Calculated properties

bare tantalum (110) facet, etch step CF4(g) → CF (on 3 Ta) + 3 F (each on 3 Ta) (CF4 breaking its C-F bond), 1.23 nm² cell | r2SCAN+rVV10 | r(F-C) at the TS, bond broken: 1.78 Å | ν_imag of the transition state (lower bound): 604 1/cm